Simulation summary

K2SnSiTe4 (I-42m) by HSE06 -> calculated electronic band gap 1.00 eV
Ir₂BaSe₄ (P2/m) by HSE06 -> calculated electronic band gap 1.70 eV
terbium disulfide (P4/nmm) by r2SCAN+rVV10 (remark: 4f levels left out) -> calculated electronic band gap 0.00 eV
Hf₂BiTlO₆ (R3) by HSE06 -> calculated electronic band gap 3.26 eV
Co₄LaKP₄ (P4/mmm) by r²SCAN -> calculated electronic band gap 0.00 eV
Mg₃SiSe₄Br₂ (Pnma) by r²SCAN -> calculated electronic band gap 3.44 eV
RaSrI4 (P21) by HSEsol -> calculated electronic band gap 4.64 eV
AlFe₃Zr₂ (R-3m) by r²SCAN -> calculated electronic band gap 0.00 eV